* Rb2Sn3O7 (Pnma), element: Rb: r²SCAN, harmonic RMS displacement of Rb along one axis at 298 K (r2SCAN) 0.105 Å